Simulation summary

r2SCAN molecular dynamics gives the recoil ejection of O from the surface of bare (110) surface of rutile TiO2 (kick along the outward normal to the O atom, which has 2 O-Ti bonds to the surface and is outermost, 1.15 nm² cell at 0 K) (remark: not checked against measurements) a threshold energy for recoil ejection of 8.65 eV and a minimum recoil energy for ejection over the removal energy at frozen geometry of 1.06.
r2SCAN molecular dynamics predicts that the recoil ejection of Si(OH)2 from the surface of Si0.5Ge0.5(100)-(2×1) with one H on each dimer atom, then O added at 13.1 per nm² (kick along the outward normal to the group Si(OH)2 as a whole, which has 2 Si-O bonds to the surface and whose Si lies 1.80 Å below the highest atom, 1.22 nm² cell at 0 K) (remark: not checked against measurements; may be off, as the trajectory didn't conserve energy well; the threshold for a recoil of one of its atoms alone could be quite different) has a threshold energy for recoil ejection of Si in the form of SiO(OH)2 of 11.9 eV.
r2SCAN molecular dynamics predicts that the recoil ejection of H from the surface of Si(100)-(2×1), with one H on each dimer atom, then modified (added HF: 1.7 per nm²) (kick along the outward normal to the H atom, which has 1 H-Si bond to the surface and is outermost, 1.18 nm² cell at 0 K) (remark: this method missed its lab check on differences between elements' cohesive energies) has a threshold energy for recoil ejection of 3.60 eV and a minimum recoil energy for ejection over the removal energy at frozen geometry of 1.03.
r2SCAN molecular dynamics predicts that the recoil ejection of TiF2 from the surface of TiN(100) with each replaced N exchanged for 3 F, 1.4 per nm², starting from the bare surface (kick along the outward normal to the group TiF2 as a whole with ligands that it shared with its neighbours, which has 4 Ti-N and 4 F-Ti bonds to the surface and whose Ti lies 1.79 Å below the highest atom, 0.71 nm² cell at 0 K) (remark: not checked against measurements; a weaker kick sends it skimming sideways, and might free it in the end; the threshold for a recoil of one of its atoms alone could be quite different) has a threshold energy for recoil ejection of 8.92 eV and a minimum recoil energy for ejection over the removal energy at frozen geometry of 0.98.
r2SCAN molecular dynamics gives the recoil ejection of HfF from the surface of hydroxylated monoclinic HfO2(001), with 7.6 bridging OH per nm², then modified (OH replaced by F: 5.7 per nm²) (kick along the outward normal to the group HfF as a whole with ligands that it shared with its neighbours, which has 4 Hf-O, 1 Hf-F and 1 F-Hf bonds to the surface and whose Hf lies 1.16 Å below the highest atom, 1.06 nm² cell at 0 K) (remark: not checked against measurements; may be off, as the trajectory didn't conserve energy well; it passes close to another atom; the threshold for a recoil of one of its atoms alone could be quite different) a threshold energy for recoil ejection of Hf in the form of HfF2O of 16.0 eV.
r2SCAN molecular dynamics gives the recoil ejection of N from the surface of initially clean Cu(110) surface with N at a coverage of 16.7 × 10¹⁴ cm⁻² (kick along the outward normal to the N atom, which has 4 N-Cu bonds to the surface and lies 0.05 Å below the highest atom, 0.72 nm² cell at 0 K) (remark: this method missed its lab check on differences between elements' cohesive energies) a threshold energy for recoil ejection of 5.99 eV and a minimum recoil energy for ejection over the removal energy at frozen geometry of 1.06.